First-principles data

MgPbSnS3 [P3m1] by PET-OMat-S (machine-learned potential) → elastic constant C44 40.07 GPa, Poisson's ratio (Hill average) 0.287, longitudinal speed of sound in a polycrystal 4.251 km/s, transverse speed of sound in a polycrystal 2.321 km/s, elastic Debye temperature 270.1 K
Cs3Li2Br5 [Cm], point defect I(Br) (3-fold site), substituted fraction x = 1/15 by MACE-MPA-0 (machine-learned potential) → substitution energy 0.7 eV
KBaSb [F-43m] by MGGAC (remark: doubtful) → hole mass (harmonic mean over directions) 1.339 m_e
Ca2SCl2 [R-3m] by HSE06+D3(BJ) → shear modulus (Hill average) 16.90 GPa, Young's modulus (Hill average) 42.62 GPa, elastic constant C11 75.28 GPa, elastic constant C12 19.55 GPa, elastic constant C13 15.39 GPa, elastic constant C33 34.97 GPa
V2Fe [P-3m1] by BEEF-vdW → density of states within about 0.2 eV of the Fermi level 0.601 states/eV per atom
chalcopyrite ZnGeSb2 [I-42d] by PET-OMat-S (machine-learned potential) → volume 30 Å³ per atom
FrPbBi(010) surface [Imm2], film 10.8 angstroms in thickness by DFT-PBEsol → electron affinity 3.3 eV
CsSr2O6I [R3] by DFT-PBEsol → volume 18 Å³ per atom
Na2AcSbTe4 [P2/m], point defect P(Te) (next to 2 Ac, 3 Na and 1 Sb), substituted fraction x = 1/16 by DFT-r2SCAN → substitution energy 1.9 eV
L12 TiPt3 [Pm-3m], point defect Ru(Ti), substituted fraction x = 1/8 by DFT-HSE06 (remark: doubtful) → substitution energy 3.6 eV
La3Au8Al3 [P-1], neutral point defect V(Au) (site 1 of 4), simulation box of 28 atoms by DFT-HSE06 → density of states within about 0.4 eV of the Fermi level 0.439 states/eV per atom
Co2NiGa3 [P4/mmm] by DFT-r2SCAN → density of states within about 0.2 eV of the Fermi level 0.449 states/eV per atom
PtCu3 [I4/mmm], point defect Pd(Cu) (site 2 of 2), substituted fraction x = 1/24 by DFT-r2SCAN → substitution energy 0.2 eV
AgCuAlGaSe4 [Pm] by PET-MAD-S 1.6 (machine-learned potential) → volume 23 Å³ per atom
Ti2VSi2 [P4/mbm], (100) surface, 12.9 Å film by DFT-r2SCAN (remark: doubtful) → work function 4.0 eV
Rb2ThPbS4 [P2/m], neutral Th vacancy, 32-atom cell by GAM → calculated widest gap near the Fermi level 1.669 eV, calculated gap between filled and empty levels 0.909 eV
ZrVTe4 [P2/m] by DFT (LDA) → magnetic moment 0.2 μB per atom
Mg3Au12In [P4/mmm], neutral point defect Au(Mg) (site 1 of 2), simulation box of 32 atoms by DFT-r2SCAN → density of states within about 0.4 eV of the Fermi level 0.294 states/eV per atom
CoCr2SSe3 [P1], neutral point defect V(Se) (site 3 of 3), simulation box of 28 atoms by PBEsol+DMFT → largest lasting moment of a d shell in the paramagnet 3.550 μB, largest instantaneous moment of a d shell 3.748 μB
Sc2BiSbTe6 [Cm], nanosheet, 2 layers thick by r2SCAN+D3(BJ) (remark: doubtful) → electron affinity 4.5 eV
MgPtIn, (110) thin film, ~11 Å thick, outermost In replaced by Ga by HISS+SOC → density of states within about 0.2 eV of the Fermi level 0.393 states/eV per atom
Sc5ZrP6(010) surface [C2/m], film 5.6 angstroms in thickness by BEEF-vdW (remark: doubtful: it includes the strain energy of another functional's geometry) → surface energy 1.6 J/m²
Nb2MoGe6 [C222] by PET-OMat-S (machine-learned potential) → lowest optical phonon at the zone centre (negative if imaginary) 107.0 cm⁻¹
BiTeSe4 [P-1], nanosheet, 3 layers thick by DFT (LDA) → calculated band gap 0.0 eV